DFT results

Formula & System & Method & Remark & E$_{vac}$ − E$_{VBM}$ [eV] \\
\hline
SnSe & sheet, -0.75% biaxial strain in its plane & DFT (PBE) & - & 4.2 \\
O3Br & sheet & HSE06@PBE & - & 9.4 \\
Sn$_2$Pb$_2$I$_7$Br & 2D sheet, +1% biaxial strain in its plane & DFT-LDA & doubtful & 6.4 \\
TiZrHfSe$_6$ & 2D sheet, +2.4% biaxial strain in its plane & DFT (PBEsol) & - & 5.6 \\
MoWS$_2$Se$_2$ & 2D sheet, +3.2% uniaxial strain along a shortest lattice vector, other dimensions held & HSE06 hybrid DFT & - & 6.0 \\
Sn$_2$PtS$_6$ & 2D sheet & HSE06 hybrid DFT & - & 7.0 \\
MoSSe & 2D sheet & DFT (PBEsol) & - & 5.6 \\
Sb$_4$SSe$_5$ & 2D sheet & HSE06@PBE & - & 5.5 \\
Sn$_2$ZrS$_6$ & 2D sheet & DFT (PBE) & - & 6.6 \\
BiSb3Se2Te4 & sheet, +1.6% uniaxial strain in its plane, at right angles to a shortest lattice vector & DFT (PBE) & - & 5.0 \\
CdSe & 2D sheet & DFT (PBE) & - & 5.1 \\
BiSbSe$_3$ & 2D sheet & DFT (PBE) & - & 5.7 \\
SnPtS4 & sheet, on the lattice of SnPtSe4 & HSE06 hybrid DFT & - & 7.0 \\
MoSe$_2$ & 2D sheet & DFT (PBE) & - & 5.3 \\
GeS & 2D sheet, -0.75% biaxial strain in its plane & r2SCAN meta-GGA & - & 5.3 \\
SnCrTe3 & sheet & PW91 & - & 4.9 \\